formula	case	method	remark	³⁵Cl NQCC [MHz]	spin-up minus spin-down electron count in the atom's Voronoi cell [electrons]
4H-SiC	carbon-site phosphorus paired with carbon-site chlorine, 4H polytype, charge -1, spin 1/2, on the hexagonal site of C and the quasi-cubic site of C, about C1 symmetry, nucleus: Cl with 2 Si at 2.13 to 2.38 Å, part of the defect, 2.38 Å from the atom with the most spin	r2SCAN on HSE06 geometries	probably depends on the cell's size	-21.8	0.021